Simulation summary

BLYP+D3 run on BiSb3Se2Te4 [Pm] (remark: doubtful: it includes the strain energy of another functional's geometry) finished: alloy formation enthalpy from the R-3m parent compounds Sb2SeTe2 and Bi2SeTe2 = 0.990 meV/atom
BLYP+D3 run on Bi3SbSe2Te4 [Pm] (remark: doubtful: it includes the strain energy of another functional's geometry) finished: alloy formation enthalpy from the R-3m parent compounds Sb2SeTe2 and Bi2SeTe2 = 0.794 meV/atom